orthorhombic YFeH4 (space group Cmcm) / r²SCAN+rVV10 / bulk modulus B0: 117 GPa
orthorhombic K2ZnO2 (space group Ibam) / r2SCAN / bulk modulus B0: 52 GPa
rock-salt LaO (space group Fm-3m) / r2SCAN / bulk modulus B0: 135 GPa
monoclinic Mn2Pd3Sn (space group C2/m) / r2SCAN / bulk modulus B0: 138 GPa
hexagonal Ti4MoC5 (space group P63/mmc) / r2SCAN / bulk modulus B0: 284 GPa
Sr2NiRh (space group P21/m) / r2SCAN / bulk modulus B0: 43 GPa
monoclinic VP4 (space group C2/c) / r2SCAN / bulk modulus B0: 83 GPa
Hf6NiGa2 (space group P-62m) / r2SCAN / bulk modulus B0: 128 GPa
MoZnAl2 (space group I-4m2) / r2SCAN / bulk modulus B0: 152 GPa
monoclinic Ba2As2Se5 (space group P21) / r²SCAN+rVV10 / bulk modulus B0: 30 GPa
monoclinic Ca2Al7 (space group C2/m) / r2SCAN / bulk modulus B0: 60 GPa
BiInSeS2 (space group Pnma) / r2SCAN / bulk modulus B0: 29 GPa